compound; symmetry; system; theory; out-of-plane strain normal to (110) [%]
AlBN2; P-4m2; +1% biaxial strain in the (110) plane; DFT-PBEsol; -0.949